DFT results

Crystal & System & Method & Remark & Initial-state O 1s core-level binding energy shift relative to the O average in the defect-free film [eV] & Initial-state O 1s core-level shift (CLS) from the same atom's binding energy in the pristine structure [eV] \\
\hline
amorphous In-Ga oxide (In:Ga = 1:5) & O atom (bonded to 1 In and 2 Ga; 3.22 Å from the defect) at an O vacancy holding one H (charge +1; as H on metal; the missing O was bonded to 1 In and 2 Ga; nearest metals Ga at 1.6 Å, Ga at 2.0 Å, In at 2.5 Å, Ga at 3.3 Å and Ga at 3.6 Å) & r2SCAN meta-GGA & not checked against measurements; a learned potential made the glass; without the cell's charged background, about 0.2 eV higher per unit of positive charge; with the core hole its sign may differ & -0.42 & 0.34 \\
amorphous In-Ga mixed oxide with a molar In-to-Ga ratio of 2:1 & O atom (bonded to 3 In; 3.62 Å from the defect) at an O vacancy (charge +2; the missing O was bonded to 2 In and 1 Ga; nearest metals Ga at 2.1 Å, In at 2.3 Å, In at 2.4 Å, In at 3.4 Å and In at 3.6 Å) & r2SCAN meta-GGA & not checked against measurements; a learned potential made the glass; without the cell's charged background, about 0.2 eV higher per unit of positive charge; with the core hole its sign may differ & -0.45 & 0.19 \\
amorphous In-Ga mixed oxide with a molar In-to-Ga ratio of 1:2 & O atom (bonded to 3 Ga; 3.27 Å from the defect) at interstitial H (charge -1; as a hydroxyl; nearest metals Ga at 2.5 Å, Ga at 2.6 Å, In at 2.8 Å, In at 3.0 Å and In at 3.1 Å) & r2SCAN meta-GGA & not checked against measurements; a learned potential made the glass; metals trap two of the electrons, and in HSE06 such forms are almost never as stable as charge +1; includes a lasting rearrangement of the glass; without the cell's charged background, about 0.2 eV higher per unit of positive charge; with the core hole its sign may differ & -0.60 & -0.18 \\
amorphous Ga-Zn oxide (Ga:Zn = 1:1) & O atom (bonded to 2 Ga and 1 Zn; 2.97 Å from the defect) at an O vacancy holding one H (charge -1; as H on metal; the missing O was bonded to 2 Ga and 1 Zn; nearest metals Zn at 1.7 Å, Ga at 1.9 Å, Zn at 2.5 Å, Zn at 3.0 Å and Ga at 3.1 Å) & r2SCAN meta-GGA & not checked against measurements; a learned potential made the glass; metals trap two of the electrons; includes a lasting rearrangement of the glass; without the cell's charged background, about 0.2 eV higher per unit of positive charge; with the core hole its sign may differ & 0.00 & -0.07 \\
amorphous In-Ga-Zn oxide (In:Ga:Zn = 3:2:1) & O atom (neighbours Zn at 2.09 Å (which has 3 O), In at 2.11 Å (5 O), In at 2.11 Å (5 O), In at 2.33 Å (6 O); 2.56 Å from the defect) at interstitial H (charge -1; as H on metal; nearest metals Zn at 1.6 Å, In at 1.9 Å, In at 2.8 Å, Ga at 3.1 Å and In at 3.4 Å) & r2SCAN meta-GGA & not checked against measurements; a learned potential made the glass; usually not the lowest form at this charge; includes a lasting rearrangement of the glass; without the cell's charged background, about 0.2 eV higher per unit of positive charge; with the core hole its sign may differ & 0.37 & 1.18 \\
In-Ga-Zn oxide (amorphous, 1:3:2 metal atomic ratio) & O atom (neighbours Ga at 1.84 Å (which has 4 O), Zn at 1.90 Å (4 O), Zn at 1.91 Å (4 O); 3.25 Å from the defect) at an O vacancy (charge 0; the missing O was bonded to 2 In and 1 Ga; nearest metals In at 1.3 Å, In at 1.8 Å, Ga at 2.9 Å, Zn at 3.3 Å and Zn at 3.5 Å) & r2SCAN meta-GGA & not checked against measurements; a learned potential made the glass; with the core hole its sign may differ & -0.03 & -0.49 \\
In-Ga-Zn oxide (amorphous, 2:1:3 metal atomic ratio) & O atom (bonded to 2 In and 2 Zn; 3.18 Å from the defect) at an O vacancy holding one H (charge +1; as H on metal; the missing O was bonded to 3 In and 1 Zn; nearest metals In at 2.0 Å, In at 2.1 Å, Zn at 2.5 Å, In at 2.6 Å and Zn at 3.2 Å) & r2SCAN meta-GGA & not checked against measurements; a learned potential made the glass; without the cell's charged background, about 0.2 eV higher per unit of positive charge; with the core hole its sign may differ & 0.06 & 0.06 \\
amorphous Ga-Zn oxide (Ga:Zn = 1:2) & O atom (bonded to 2 Ga and 1 Zn; 2.88 Å from the defect) at an O vacancy holding two H (charge +2; as one H on metal and a hydroxyl; the missing O was bonded to 4 Zn; nearest metals Zn at 1.8 Å, Zn at 1.9 Å, Zn at 2.1 Å, Zn at 2.4 Å and Zn at 3.4 Å) & r2SCAN meta-GGA & not checked against measurements; a learned potential made the glass; without the cell's charged background, about 0.2 eV higher per unit of positive charge; with the core hole its sign may differ & -0.08 & -0.02 \\
a-InGaZnO4 obtained at a quenching rate of 3 K ps⁻¹ & O atom (bonded to 3 Ga; 3.56 Å from the defect) at an O vacancy with one H 3.7 Å away (charge -1; as H on metal; the missing O was bonded to 1 In, 1 Ga and 2 Zn; the metals nearest to the vacant site are Ga at 1.2 Å, Ga at 1.7 Å, Ga at 2.8 Å, Zn at 3.0 Å and In at 3.3 Å) & r2SCAN meta-GGA & not checked against measurements; a learned potential made the glass; it may ionize in a larger cell; metals trap two of the electrons, and in HSE06 such forms are almost never as stable as charge +1; without the cell's charged background, about 0.2 eV higher per unit of positive charge; with the core hole its sign may differ & 0.00 & -0.21 \\
amorphous Ga-Zn oxide (Ga:Zn = 2:1) & O atom (bonded to 3 Ga; 2.43 Å from the defect) at an O vacancy holding two H (charge 0; as two H on metals; the missing O was bonded to 2 Ga and 1 Zn; nearest metals Ga at 1.7 Å, Zn at 1.8 Å, Ga at 2.1 Å, Ga at 3.0 Å and Ga at 3.3 Å) & r2SCAN meta-GGA & not checked against measurements; a learned potential made the glass; with the core hole its sign may differ & -0.30 & 0.11 \\
In-Ga-Zn oxide (amorphous, 5:1:6 metal atomic ratio) & O atom (bonded to 3 In and 1 Zn; 3.39 Å from the defect) at an O vacancy holding one H (charge -1; as H on metal; the missing O was bonded to 1 In, 1 Ga and 2 Zn; nearest metals Ga at 1.5 Å, Zn at 1.9 Å, In at 2.0 Å, Zn at 2.7 Å and Zn at 2.8 Å) & r2SCAN meta-GGA & not checked against measurements; a learned potential made the glass; it may ionize in a larger cell; metals trap two of the electrons, and in HSE06 such forms are almost never as stable as charge +1; without the cell's charged background, about 0.2 eV higher per unit of positive charge; with the core hole its sign may differ & -0.20 & -0.32 \\
In-Ga-Zn oxide (amorphous, 2:1:2 metal atomic ratio) & O atom (bonded to 2 In, 1 Ga and 1 Zn; 3.55 Å from the defect) at interstitial H (charge -1; as a hydroxyl; nearest metals Ga at 2.3 Å, Ga at 2.5 Å, Ga at 2.6 Å, Zn at 2.6 Å and In at 2.6 Å) & r2SCAN meta-GGA & not checked against measurements; a learned potential made the glass; metals trap two of the electrons, and in HSE06 such forms are almost never as stable as charge +1; includes a lasting rearrangement of the glass; without the cell's charged background, about 0.2 eV higher per unit of positive charge; with the core hole its sign may differ & -0.47 & -0.04 \\
amorphous Ga-Zn mixed oxide with a molar Ga-to-Zn ratio of 1:5 & O atom (bonded to 4 Zn; 3.41 Å from the defect) at an O vacancy (charge 0; the missing O was bonded to 4 Zn; nearest metals Zn at 1.5 Å, Zn at 1.7 Å, Zn at 2.4 Å, Zn at 2.9 Å and Zn at 3.0 Å) & r2SCAN meta-GGA & not checked against measurements; a learned potential made the glass; includes a lasting rearrangement of the glass; with the core hole its sign may differ & -0.24 & 0.06 \\
amorphous In-Ga-Zn oxide (In:Ga:Zn = 10:1:1) & O atom (neighbours In at 2.16 Å (which has 5 O), In at 2.18 Å (5 O), Zn at 2.22 Å (5 O), In at 2.29 Å (6 O); 2.15 Å from the defect) at an O vacancy (charge +2; the missing O was bonded to 2 In and 1 Zn; nearest metals Zn at 1.7 Å, In at 2.5 Å, In at 2.6 Å, In at 3.4 Å and In at 3.5 Å) & r2SCAN meta-GGA & not checked against measurements; a learned potential made the glass; without the cell's charged background, about 0.2 eV higher per unit of positive charge; with the core hole its sign may differ & 0.69 & 0.73 \\
amorphous In-Ga mixed oxide with a molar In-to-Ga ratio of 3:1 & O atom (bonded to 4 In; 3.18 Å from the defect) at interstitial H (charge -1; as a hydroxyl; nearest metals In at 2.4 Å, In at 2.6 Å, In at 2.8 Å, In at 2.8 Å and In at 3.5 Å) & r2SCAN meta-GGA & not checked against measurements; a learned potential made the glass; it may ionize in a larger cell; metals trap two of the electrons, and in HSE06 such forms are almost never as stable as charge +1; includes a lasting rearrangement of the glass; without the cell's charged background, about 0.2 eV higher per unit of positive charge; with the core hole its sign may differ & 0.09 & -0.26 \\
amorphous In-Zn oxide (In:Zn = 5:1) & O atom (bonded to 3 In and 1 Zn; 2.65 Å from the defect) at an O vacancy with one H 2.8 Å away (charge -1; as H on metal; the missing O was bonded to 2 In and 1 Zn; the metals nearest to the vacant site are In at 1.8 Å, Zn at 1.9 Å, In at 2.5 Å, Zn at 2.7 Å and In at 3.6 Å) & r2SCAN meta-GGA & not checked against measurements; a learned potential made the glass; it may ionize in a larger cell; metals trap two of the electrons, and in HSE06 such forms are almost never as stable as charge +1; without the cell's charged background, about 0.2 eV higher per unit of positive charge; with the core hole its sign may differ & 0.14 & 0.10 \\
In-Ga-Zn oxide (amorphous, 1:2:1 metal atomic ratio) & O atom (neighbours Ga at 1.80 Å (which has 4 O), Zn at 1.96 Å (3 O), Ga at 2.07 Å (6 O); 2.69 Å from the defect) at an O vacancy holding two H (charge 0; as two H on metals; the missing O was bonded to 2 Ga and 1 Zn; nearest metals Ga at 1.7 Å, Zn at 2.6 Å, Ga at 2.6 Å, Ga at 3.1 Å and Ga at 3.1 Å) & r2SCAN meta-GGA & not checked against measurements; a learned potential made the glass; includes a lasting rearrangement of the glass; with the core hole its sign may differ & -0.40 & -1.20 \\
In-Ga-Zn oxide (amorphous, 1:3:6 metal atomic ratio) & O atom (bonded to 1 In, 2 Ga and 1 Zn; 3.43 Å from the defect) at an O vacancy (charge +2; the missing O was bonded to 2 Ga and 2 Zn; nearest metals Zn at 2.1 Å, Ga at 2.5 Å, Zn at 2.5 Å, Ga at 3.3 Å and Ga at 3.3 Å) & r2SCAN meta-GGA & not checked against measurements; a learned potential made the glass; includes a lasting rearrangement of the glass; without the cell's charged background, about 0.2 eV higher per unit of positive charge; with the core hole its sign may differ & 1.06 & 0.15 \\
amorphous In-Zn mixed oxide with a molar In-to-Zn ratio of 1:2 & O atom (bonded to 2 In and 2 Zn; 3.95 Å from the defect) at an O vacancy holding two H (charge 0; as two H on metals; the missing O was bonded to 2 In and 2 Zn; nearest metals In at 2.1 Å, Zn at 2.2 Å, Zn at 2.4 Å, In at 2.8 Å and Zn at 3.0 Å) & r2SCAN meta-GGA & not checked against measurements; a learned potential made the glass; includes a lasting rearrangement of the glass; with the core hole its sign may differ & -0.33 & 0.05 \\
amorphous Ga-Zn oxide (Ga:Zn = 5:1) & O atom (bonded to 2 Ga and 1 Zn; 3.28 Å from the defect) (the lower in shift of 2 such) at an O vacancy (charge +2; the missing O was bonded to 3 Ga and 1 Zn; nearest metals Ga at 1.9 Å, Ga at 2.3 Å, Zn at 2.5 Å, Ga at 2.8 Å and Ga at 3.0 Å) & r2SCAN meta-GGA & not checked against measurements; a learned potential made the glass; includes a lasting rearrangement of the glass; without the cell's charged background, about 0.2 eV higher per unit of positive charge; with the core hole its sign may differ & -0.33 & -0.04 \\
In-Ga-Zn oxide (amorphous, 1:4:1 metal atomic ratio) & O atom (bonded to 2 Ga and 2 Zn; 2.55 Å from the defect) at interstitial H (charge +1; as a hydroxyl; nearest metals Ga at 2.3 Å, Ga at 2.4 Å, Zn at 2.5 Å, Zn at 2.6 Å and Ga at 3.1 Å) & r2SCAN meta-GGA & not checked against measurements; a learned potential made the glass; without the cell's charged background, about 0.2 eV higher per unit of positive charge; with the core hole its sign may differ & 0.71 & 0.50 \\
amorphous In-Zn oxide (In:Zn = 2:1) & O atom (bonded to 4 In; 3.41 Å from the defect) at an O vacancy holding two H (charge 0; as two H on metals; the missing O was bonded to 1 In and 2 Zn; nearest metals Zn at 2.0 Å, In at 2.1 Å, Zn at 2.3 Å, In at 3.4 Å and In at 3.4 Å) & r2SCAN meta-GGA & not checked against measurements; a learned potential made the glass; with the core hole its sign may differ & 0.37 & -0.20 \\
In-Ga-Zn oxide (amorphous, 3:1:1 metal atomic ratio) & O atom (bonded to 2 In and 1 Zn; 3.31 Å from the defect) at an O vacancy (charge 0; the missing O was bonded to 2 In and 1 Ga; nearest metals In at 1.4 Å, Ga at 1.8 Å, In at 2.9 Å, In at 3.3 Å and Zn at 3.5 Å) & r2SCAN meta-GGA & not checked against measurements; a learned potential made the glass; includes a lasting rearrangement of the glass; with the core hole its sign may differ & -0.13 & 0.21 \\
amorphous In-Ga-Zn oxide (In:Ga:Zn = 2:3:1) & O atom (bonded to 1 In and 2 Ga; 2.87 Å from the defect) at an O vacancy holding two H (charge +2; as one H on metal and a hydroxyl; the missing O was bonded to 1 In, 2 Ga and 1 Zn; nearest metals Ga at 1.8 Å, Ga at 2.3 Å, In at 2.4 Å, Zn at 2.8 Å and Ga at 3.4 Å) & r2SCAN meta-GGA & not checked against measurements; a learned potential made the glass; without the cell's charged background, about 0.2 eV higher per unit of positive charge; with the core hole its sign may differ & 0.46 & 0.23 \\